First-principles data

Within r²SCAN+rVV10, a free-standing (011) slab of polar orthorhombic (Pca21) Hf0.5Zr0.5O2 with 12 cation layers (polar axis c, Hf and Zr in alternate planes, 1×2 cell, with 1 × (O²⁻ added on the positive face and O²⁻ taken off on the negative face) per 75 Å² cell) (remark: not checked against measurements) is found to have a spacing between cation layers 7 and 8 (counted from the polarization's positive face) of 1.769 Å, a spacing between cation layers 8 and 9 (counted from the polarization's positive face) of 1.810 Å, a spacing between cation layers 9 and 10 (counted from the polarization's positive face) of 1.755 Å, a spacing between cation layers 10 and 11 (counted from the polarization's positive face) of 1.883 Å and a spacing between cation layers 11 and 12 (counted from the polarization's positive face) of 1.602 Å.
a free-standing (101) film of 8 cation layers cut from polar orthorhombic (Pca21) ZrO2 (polar axis c, with 1 × (F⁻ added on the positive face and H⁺ added on the negative face) per 37 Å² cell) was studied in r²SCAN+rVV10 (remark: not checked against measurements), where its spacing between cation layers 7 and 8 (counted from the polarization's positive face) equals 1.639 Å.
Within r²SCAN+rVV10, a free-standing (011) slab of polar orthorhombic (Pca21) HfO2 with 8 cation layers (polar axis c, at -3% biaxial strain, with 1 × (OH⁻ added on the positive face and H⁺ added on the negative face) per 35 Å² cell) (remark: not checked against measurements; it may have no barrier to the lower form; only metastable) is found to have a spacing between cation layers 7 and 8 (counted from the polarization's positive face) of 1.695 Å.